Simulation summary

| formula | symmetry | functional | remark | E_form [eV/atom] |
|---|---|---|---|---|
| WCrSb₂Cl₂ | P6̄m2, no. 187 | rev-vdW-DF2 | - | -0.16 |
| MgZnO₂ | Pm, no. 6 | r²SCAN | - | -2.28 |
| In4PbSi | R3m | MACE-MPA-0 (machine-learned potential) | - | 0.18 |
| Ti2TaNbRu4 | P4/mmm | WC | doubtful: it includes the strain energy of another functional's geometry | -0.48 |
| Ba₂In₂O₅ | Ima2, no. 46 | r²SCAN | doubtful: it includes the strain energy of another functional's geometry | -2.35 |
| Cu3Au-type Ag₃Au | - | MACE-MPA-0 (machine-learned potential) | - | -0.04 |
| SbAlAs₂ | P3m1, no. 156 | PET-OMat-S (machine-learned potential) | - | 0.05 |
| LaSbFe₂O₆ | R32, no. 155 | r²SCAN | doubtful: it includes the strain energy of another functional's geometry | -1.96 |